First-principles data

1. polar orthorhombic (Pca21) Hf0.5Zr0.5O2 with Ca on 3.12% of the cation sites, compensating vacancies on 1.56% of the O sites and uncompensated vacancies on 1.56% of the O sites, stress-free, one quasi-random Zr16Hf15CaO62 cell, uniform polarization reversal with oxygen crossing the cation planes, through Pbcm: HSE06 on r²SCAN+rVV10 geometries theoretical bandgap (at the transition state) 1.96 eV
2. clean TiSi2(001) with the C54 structure, reaction Hacac → C5H7O2* + H* (by C-H scission, with further changes of bonds; Hacac = acetylacetone (enol)), in-plane cell area 1.57 nm²: optB88-vdW//r²SCAN+rVV10 (remark: not checked against measurements; other bonds change too; the slab has a lower form) adsorbed-product state energy with respect to the isolated reactants -1.11 eV
3. e + SeO2Cl2 → O + SeOCl2+ + 2e (dissociative ionization, gas phase): CCSD(T)//ωB97X-D3(BJ) (remark: not checked against measurements) thermodynamic threshold energy at 0 K 13.21 eV
4. reaction N(CH3)2* + HI* → HN(CH3)2* + I* on W(110): RPBE//rev-vdW-DF2 (remark: not checked against measurements) ΔE of reaction with adsorbates at infinite separation -1.85 eV
5. wet-chemical oxidation by aqueous HO2⁻ of the Si-H bond in SiH2F-H, extra explicit H2O: 3, etchant: 1 mol/L, reaction type: multistep oxidation: ωB97M-V/C-PCM//B3LYP-D4 (remark: this method missed its lab check; in ωB97M-V/SMD it lies below a neighboring minimum, so is no barrier from that side) ΔG of TS1 for Si-O bond formation at 25 °C with respect to the separate reactants 23.3 kJ/mol
6. H-free amorphous silicon oxycarbide with 9 at.% C (Si42C10O64 model), one Kr atom, one amorphous cell, at its Si9O9 ring bottleneck, nearest atom 2.46 Å from the center in the gas-free matrix, minimum penetrant–matrix distance Kr–O 2.66 Å: PBE0-D3(BJ) on r²SCAN+rVV10 geometries (remark: not checked against measurements; the glass is a bond-switching model) activation energy for permeation, from the gas phase to the top of the easiest path through the glass 0.82 eV, diffusion barrier (highest point on the lowest-barrier path through the glass, relative to the lowest-energy site) 1.16 eV
7. gas-phase ion-pair formation e⁻ + Me2O → OCH3⁺ (rearranged) + CH3⁻ + e⁻, parent molecule: dimethyl ether: ωB97M-V//ωB97X-D3(BJ) (remark: not checked against measurements) thermodynamic threshold energy at 0 K 10.61 eV
8. wz-AlN:Zn,Zr with 8.33% Zn and 8.33% Zr as percentages of all cation sites, (0001) growth plane, +2% biaxial strain, disorder represented by a single quasi-random Al40Zn4Zr4N48 supercell: r²SCAN+rVV10 CN_eff(N) 3.9, mean N bond length 1.931 Å